DFT results

* 4H-SiC (space group P63mc), Mn on C's site, 4H polytype, quasi-cubic (k) C site, charge +2, 3 unpaired electrons, Mn relaxed off the site, like an interstitial beside a vacancy, no free-carrier scattering, 1e20 defects/cm³: HSE06 (partly with r2SCAN force constants) + T-matrix and Boltzmann transport (remark: the same calculation in r2SCAN missed its lab check on dopants that give free carriers; the defect's scattering is probably a little low; leaves out scattering by the defect's spin or reorientation; from a small supercell, whose images affect the defect strongly) mean phonon scattering rate at 2 THz due solely to defect-induced IFC changes 0.49 ns⁻¹, mean phonon scattering rate at 3 THz due solely to defect-induced IFC changes 3.7 ns⁻¹, mean phonon scattering rate at 4 THz due solely to defect-induced IFC changes 26 ns⁻¹, mean phonon scattering rate at 6 THz due solely to defect-induced IFC changes 120 ns⁻¹, mean phonon scattering rate at 8 THz due solely to defect-induced IFC changes 190 ns⁻¹, mean phonon scattering rate at 12 THz due solely to defect-induced IFC changes 160 ns⁻¹
* diamond (carbon), Fe(C) center, neutral charge state, defect density 1×10²⁰ cm⁻³: PBEsol (partly with r2SCAN force constants) + T-matrix and Boltzmann transport (remark: the same calculation in r2SCAN missed its lab check; from a small supercell, whose images affect the defect strongly) mean phonon scattering rate at 4 THz due solely to defect-induced IFC changes 0.16 ns⁻¹, mean phonon scattering rate at 6 THz due solely to defect-induced IFC changes 0.83 ns⁻¹, mean phonon scattering rate at 8 THz due solely to defect-induced IFC changes 2.8 ns⁻¹, mean phonon scattering rate at 12 THz due solely to defect-induced IFC changes 28 ns⁻¹, mean phonon scattering rate at 16 THz due solely to defect-induced IFC changes 170 ns⁻¹, mean phonon scattering rate at 24 THz due solely to defect-induced IFC changes 82 ns⁻¹
* ZnInGaO4 (space group R3m), Sb on Ga's site, ordered model, neutral, 1e20 defects/cm³: HSE06 (partly with r2SCAN force constants) + T-matrix and Boltzmann transport (remark: the same calculation in r2SCAN missed its lab check; the real, disordered material conducts heat much less well) mean phonon scattering rate at 0.5 THz due solely to defect-induced IFC changes 0.057 ns⁻¹, mean phonon scattering rate at 1 THz due solely to defect-induced IFC changes 1.5 ns⁻¹, mean phonon scattering rate at 1.5 THz due solely to defect-induced IFC changes 32 ns⁻¹, mean phonon scattering rate at 2 THz due solely to defect-induced IFC changes 100 ns⁻¹, mean phonon scattering rate at 3 THz due solely to defect-induced IFC changes 56 ns⁻¹, mean phonon scattering rate at 4 THz due solely to defect-induced IFC changes 62 ns⁻¹